First-principles data

MgGeAs2 in I-42d, Ag substituting for Ge, 1 in 8 by r²SCAN -> a-axis length 5.956 Å, lattice constant c 11.20 Å, mean dopant-site bond length (CN = 4) 2.546 Å, per-atom volume change ΔV/V0 0.715 %
La2Ni2GeSi in P-6m2 by r²SCAN -> a-axis length 4.083 Å, lattice constant c 8.698 Å, calculated density 6.558 g cm⁻³, average nearest-neighbor distance 2.635 Å, shortest interatomic distance 2.357 Å
Ni2SiO4 in Fd-3m, Na substituting for Si, 1 in 8 by r²SCAN -> a-axis length 8.092 Å, mean dopant-site bond length (CN = 4) 2.126 Å, per-atom volume change ΔV/V0 1.892 %
PdAu3In in C2/c by r²SCAN -> a-axis length 4.095 Å, lattice constant b 21.55 Å, lattice constant c 3.968 Å